RPBE run on η-MgZn2 (P63/mmc) (remark: doubtful: it includes the strain energy of another functional's geometry) finished: E_f = -0.10 eV atom⁻¹; vs experimental value: formation enthalpy -32.7 kJ/mol (MgZn2 type (C14), 298 K)
DFT-PBE run on Fe5Co2Ni3 (P4/mmm) finished: E_f = -0.02 eV atom⁻¹
PBE+U run on BiMnPbO5 (C2/m, #12) finished: E_f = -1.53 eV atom⁻¹
LAK run on BaPtIn (P-6m2) (remark: doubtful: it includes the strain energy of another functional's geometry) finished: E_f = -0.75 eV atom⁻¹
MACE-MPA-0 (machine-learned potential) run on Pb2TiRuO6 (P4/mmm, #123) finished: E_f = -1.76 eV atom⁻¹
DFT-PBEsol run on Al3GaS6 (R3, #146) finished: E_f = -0.97 eV atom⁻¹
DFT-PBEsol run on GeBiSbSe4 (I-4m2) finished: E_f = -0.19 eV atom⁻¹
PBE+D3(BJ) run on Mg2PCl (R3m, #160) finished: E_f = -0.85 eV atom⁻¹
PET-MAD-S 1.6+D3(BJ) (machine-learned potential) run on AuBiCl4 (C2/m, #12) finished: E_f = -0.76 eV atom⁻¹
PBE+D3(BJ) run on SnZrS2Se2 (P2/m, #10) finished: E_f = -0.89 eV atom⁻¹
DFT-PBEsol run on KLaZr2Se6 (P4/mmm) finished: E_f = -1.34 eV atom⁻¹
PET-OMat-S (machine-learned potential) run on Ga6AlSb7 (Cm, #8) finished: E_f = -0.14 eV atom⁻¹
MACE-MPA-0+D3(BJ) (machine-learned potential) run on Sr2SnPbO6 (Fm-3m, #225) finished: E_f = -2.16 eV atom⁻¹
r2SCAN+rVV10 run on Ge2SbTe2I3 (Cmcm, #63) (remark: doubtful: it includes the strain energy of another functional's geometry) finished: E_f = -0.25 eV atom⁻¹
r2SCAN+rVV10 run on Sr2GeReO6 (P-3m1, #164) (remark: not the ground state; doubtful: it includes the strain energy of another functional's geometry) finished: E_f = -2.22 eV atom⁻¹
DFT-r2SCAN run on In4Sb3P (P-43m, #215) finished: E_f = -0.24 eV atom⁻¹
DFT-PBE run on monoclinic Nb6C5 finished: E_f = -0.71 eV atom⁻¹
DFT-PBE run on AlNbO4 (aluminum orthoniobate) (P-4m2, #115) finished: E_f = -2.61 eV atom⁻¹
DFT-PBEsol run on TaN (P63/mmc) finished: E_f = -1.25 eV atom⁻¹; vs experimental value: TaN (phase not stated): formation enthalpy -252 kJ/mol (298 K)
WC run on AuNiB (Pmn2_1, #31) finished: E_f = 0.13 eV atom⁻¹
LAK run on MnFePtPd5 (Pmmm, #47) (remark: doubtful: it includes the strain energy of another functional's geometry) finished: E_f = -0.27 eV atom⁻¹
SevenNet-0 (machine-learned potential) run on TiSiC2 (R3m, #160) finished: E_f = -0.24 eV atom⁻¹
DFT (LDA) run on Pd3Ni3GeSi2 (P-6) (remark: doubtful: it includes the strain energy of another functional's geometry) finished: E_f = -0.64 eV atom⁻¹
DFT-PBE run on SrMgCuAs2 (P3m1, #156) finished: E_f = -0.64 eV atom⁻¹
MACE-MPA-0 (machine-learned potential) run on Ba2SnTiO6 (P4/mmm, #123) finished: E_f = -2.76 eV atom⁻¹
DFT-PBEsol run on Sn5S8Se2 (P-3m1, #164) (remark: doubtful: it includes the strain energy of another functional's geometry) finished: E_f = -0.36 eV atom⁻¹
DFT-PBE run on ScLaBiAlO6 (R3, #146) finished: E_f = -2.59 eV atom⁻¹
DFT-PBE run on NiCu (P-6m2, #187) finished: E_f = 0.04 eV atom⁻¹
SevenNet-l3i5 (machine-learned potential) run on CuZnTe2 (Pmc2_1, #26) finished: E_f = -0.21 eV atom⁻¹
DFT-PBEsol run on Co2CuAl2 (P3m1, #156) finished: E_f = -0.18 eV atom⁻¹
DFT-PBE run on FePtNi6 (P4/mmm, #123) finished: E_f = -0.07 eV atom⁻¹
DFT-PBE run on rock-salt yttrium(III) nitride finished: E_f = -1.73 eV atom⁻¹; vs experimental value: formation enthalpy -71 kcal/mol (298 K)